Calculated properties

## TiSi₂ (Fddd), free-standing (111) nanofilm (thickness 0.87 nm), axes labelled so that a is shortest and c longest, 14-layer slab, both surfaces Si-terminated, cut plane 0.28 Å above the next Si layer, 4.4 F atoms/nm² in an ordered overlayer on the upper surface
PBEsol on rescaled r2SCAN geometries results
DOS(EF) normalised by the number of atoms in the conductor: 0.392 states/(eV atom)

## NiSi (Pnma), free-standing (001) nanofilm (thickness 1.11 nm), 16 atomic layers thick, terminated on each side by Si 0.59 Å above the next Ni plane before relaxation, ordered top-side N adsorption at 5.9×10¹⁴ atoms/cm²
RPBE on rescaled r2SCAN geometries results
DOS(EF) normalised by the number of atoms in the conductor: 0.466 states/(eV atom)

## PdSi (Pnma), free-standing (100) nanofilm (thickness 0.56 nm), atomic layers: 8, termination: Si on Pd (both surfaces), as-cut outer layer spacing: 0.97 Å
r2SCAN results
Fermi-level DOS per atom: 0.485 states/(eV atom)

## W (Im-3m), randomly placed Ru atoms on W sites, 6.0 per 100 lattice sites
r2SCAN on PBEsol geometries results
Fermi-level DOS per atom: 0.58 states/(eV atom)

## Mo (Im3̄m), random distribution of Hf on the Mo sublattice, 12.0 for every 100 atomic sites of the perfect crystal
r2SCAN on PBEsol geometries results
Fermi-level DOS per atom: 0.49 states/(eV atom)

## TiN (Fm3̄m), isolated [110] wire in vacuum, 1.84 nm in diameter,, wire stoichiometry Ti₄₂N₄₂, 84 atoms in the 1D unit cell
RPBE on rescaled r2SCAN geometries results
Fermi-level DOS per atom: 0.394 states/(eV atom)

## Ni (Fm-3m), free-standing 1.2 nm thick (111) film, 6 atomic layers
r2SCAN on rescaled PBEsol geometries results
Fermi-level DOS per atom: 1.02 states/(eV atom)

## OsSi (Pm3̄m), isolated [100] wire in vacuum, 1.52 nm in diameter,, wire stoichiometry Os₂₁Si₂₁, 42 atoms in the 1D unit cell
RPBE on rescaled r2SCAN geometries results
Fermi-level DOS per atom: 0.501 states/(eV atom)

## VSi₂ (P6₂22), free-standing (101̄1) nanofilm (thickness 0.41 nm), 9-layer slab, Si-terminated on both sides, outermost Si–Si interlayer spacing 0.60 Å before relaxation
r2SCAN results
remark: magnetic here, unlike the bulk, perhaps spuriously
Fermi-level DOS per atom: 0.407 states/(eV atom)

## CoSi (P2₁3), randomly distributed N interstitials, 12.0 per 100 host sites, ferromagnetic initial configuration
r2SCAN on PBEsol geometries results
remark: not fully relaxed; this functional tends to overestimate metals' moments
Fermi-level DOS per atom: 0.30 states/(eV atom)

## Al₃Sc (Pm3̄m), random distribution of W on the Al sublattice, c = 5.8/100 per lattice site, or 8% relative to Al sites only
r2SCAN on PBEsol geometries results
Fermi-level DOS per atom: 0.36 states/(eV atom)